Simulation summary

Ag2CdSnTeS2Se (space group Cm) / DFT (PBEsol) / mixing energy relative to Ag2CdSnS3Se and Ag2CdSnTe3Se in the Cm structure: 13.86 meV atom⁻¹